First-principles data

Crystal; Space group; Functional; Enthalpy of formation [eV per atom]
orthorhombic Mg2ZnS2Se; Cmc2_1; r2SCAN; -1.38
trigonal Ca3Mg2Cu2As4; P-3m1; HSE06; -1.00